Computed values

| Compound | Space group | Case | Method | Remark | Enthalpy of solution from the pure element [eV] |
|---|---|---|---|---|---|
| hexagonal Mn3Ge | P63/mmc | dilute Y solute | r2SCAN meta-GGA | it replaces Mn; with a chemical potential of -0.05 eV for the replaced atom | 0.95 |
| RhSnZr | P-62c, no. 190 | dilute Ta impurity | r2SCAN meta-GGA | it replaces Zr; with a chemical potential of -1.39 eV for the replaced atom | 0.31 |